Computed values

Compound	Symmetry	System	Method	Result
Ti4CoNi3Si4	Pm, #6	-4.5% uniaxial strain along [010], other dimensions held	r2SCAN	mean nearest-neighbor separation 2.334 angstrom; shortest Ti–neighbor distance in the first coordination shell 2.519 angstrom; largest Ti–ligand distance in the first coordination shell 2.908 angstrom
KNaLiAg3P2	R3m, #160	on the lattice of KNaLiAu3P2	r2SCAN	mean nearest-neighbor separation 2.603 angstrom; average Ag-site bond length (2 nearest neighbors) 2.426 angstrom
Na2BrI	P4/mmm, #123	-	PBEsol	B0 19 GPa
KTlCa2Br6	R3, #146	on the lattice of KTlPb2Br6	PBEsol	calculated min. direct gap 4.121 eV